Calculated properties

We ran transition-state theory on optB88-vdW//r2SCAN+rVV10 (no better than guessing on published processes) on the initial uptake of tetrakis(dimethylamido)hafnium after the inhibitor bis(dimethylamino)dimethylsilane (100 Pa; a layer with a one-molecule gap in each cell wherever it stays) on uncovered W(110) vs. NH$_{2}$/NH-terminated amorphous Si$_{3}$N$_{4}$ (4.3 and 4.3 per nm² respectively) (p$_{precursor}$ = 10 Pa) (remark: r2SCAN+rVV10 missed its lab check on sticking probabilities; first steps on ideal surfaces, not a film's selectivity; one patch of a glass that a learned potential made; the slab has a lower form; this approach missed its lab check on selectivity; uptake on W(110) may be too high) and found that its log10 of the uptake rate on W(110) over that on Si3N4 (150 °C) is 0.3, its log10 of the uptake rate on W(110) over that on Si3N4 (250 °C) is 1.9 and its log10 of the uptake rate on W(110) over that on Si3N4 (350 °C) is 3.3.